crystal & symmetry & system & method & remark & result \\
\hline
NbZr2C & Cmcm & +3% biaxial strain in the (010) plane & HSE & - & lowest optical phonon at the zone centre (negative if imaginary) -144.1 cm⁻¹ \\
Na2LaSbTe4 & P2/m & - & r²SCAN & - & mean electronic relative permittivity 9.310; long-wavelength refractive index (mean over directions) 3.051 \\
IrW7 & C2/m, no. 12 & - & SCAN+rVV10 & doubtful: it includes the strain energy of another functional's geometry & formation energy 0.06 eV per atom \\
Sn2GePb5 & Pm, no. 6 & - & GGA-PBEsol & - & volume 37.2 Å³ per atom \\